| Compound | Symmetry | Case | Functional | Remark | Result |
|---|---|---|---|---|---|
| reactant complex (RC) of the oxidative addition Ni(PF₃)₃(g) + CH₃CH₂I(g) → Ni(C₂H₅)I(PF₃)₃(g) | - | singlet state | ωB97X-D3(BJ) (ωB97X-V for some structures) | - | ΔS(298 K, 1 bar) relative to separated reactants -163.5 J/(mol K) |
| first intermediate in the aqueous oxidation of the Si-Si bond of SiF3-SiH2OH (a cluster model of silicon) by H2O2 | - | 3 further explicit waters, etchant at 1 mol/L, multistep oxidation; at this point: adduct | B3LYP-D4/C-PCM | - | internuclear distance of the scissile Si–Si bond to the leaving group 2.348 Å; silicon–oxygen distance in the new bond 2.058 Å; angle θ between the newly formed bond and the bond to the leaving group (LG) 93 degrees |
| amorphous In-Zn oxide (In:Zn = 1:2) | - | Zn atom (bonded to 3 O; to 4 O without the defect; 3.92 Å from the defect) at an O vacancy holding one H (charge -1; as H on metal; the missing O was bonded to 3 Zn; nearest metals Zn at 1.7 Å, Zn at 1.7 Å, Zn at 2.8 Å, Zn at 3.1 Å and In at 3.1 Å) | r²SCAN | such values missed their lab check; a learned potential made the glass; it may ionize in a larger cell; metals trap two of the electrons, and in HSE06 such forms are almost never as stable as charge +1; includes a lasting rearrangement of the glass | ⁶⁷Zn quadrupolar coupling constant C_Q 50.6 MHz; electric field gradient asymmetry parameter 0.54 |
| α-Al2O3 | R-3c | Cl on O's site next to Hf on Al's site, in its lowest form at each charge | DD-r2SCAN | the pair may not be bound; not checked against measurements | charge-state transition level (2+/+) referenced to the VBM 7.10 eV; linear pressure coefficient of ε(+2/+1) − E_VBM 5 meV/GPa; pressure coefficient of the (+2/+1) transition level relative to the conduction band, as depth below the CBM 45 meV/GPa |
| Al(acac)I adsorbed on Al-terminated NiAl(100) | - | acac: acetylacetonate | rev-vdW-DF2 | - | smallest bond length between C of the adsorbate and Al of the surface 2.07 Å; smallest bond length between O of the adsorbate and Al of the surface 1.83 Å; length of the longest Al-C bond within the adsorbed species 2.46 Å; largest C-C bond length inside the adsorbate 1.52 Å; aluminum–oxygen bond length in the adsorbate 1.83 Å; carbon–oxygen bond length in the adsorbate 1.60 Å |
| AlN(101̄0) passivated with one OH group per top-layer Al and one H atom per top-layer N | - | reaction O-H* + TiCl4 → O-TiCl3* + HCl (first ligand exchange), slab area 0.93 nm² per cell | r2SCAN+rVV10 | other bonds change too | zero-point correction to the barrier height measured from the adsorbed reactants 0.00 eV; ZPE(TS) − ZPE(separated reactants) 0.03 eV; ZPE(separated products) − ZPE(separated reactants) -0.09 eV |
| crystalline SiGe (F-43m) containing 6.25 Mn_Ge impurities per hundred Ge sites (1.5×10²¹ cm⁻³) | - | ordered alloy host, periodically repeated neutral impurities of -43m point symmetry, r2SCAN lattice of the dopant-free host | r²SCAN | not checked against measurements | mean nearest-neighbour distance of manganese 2.414 Å; Mn off-center displacement 0.00 Å; magnetic moment per dopant atom 3 μ_B; mean bond distance between the atom to be replaced and its first neighbours in the perfect host crystal 2.402 Å |
| MoOCl4 adsorbed on Si-terminated tetragonal MoSi2(112) precovered with 6.5 Cl per nm² | - | 1.24 nm² cell | rev-vdW-DF2 | the surface itself rearranges; the layer rearranges into a higher form than its reference, and a lower one may exist; an adsorbed state may be short-lived; may include a further rebuilding of the surface | net adsorbate charge (Bader partitioning of the electron density) -0.73 e; adsorption-induced work function change 0.13 eV; highest harmonic wavenumber of the adsorbate 927 cm⁻¹ |